Computed values

Within r2SCAN on HSE06 geometries, Fe on Si's site in zinc-blende SiGe (space group F-43m) (an ordered alloy, charge 0, spin 2, about C3v symmetry, nucleus: Fe with 4 Ge at 2.42 to 2.47 Å, part of the defect and with the most spin) (remark: transition-metal guests' couplings missed their lab check; a mean over unlike nuclei or directions; the orbital term is left out, and may be large) is found to have an isotropic ⁵⁷Fe hyperfine coupling constant A_iso of -0.47 MHz and a ⁵⁷Fe dipolar hyperfine parameter A_dip (A∥ = A_iso + 2A_dip) of -0.97 MHz.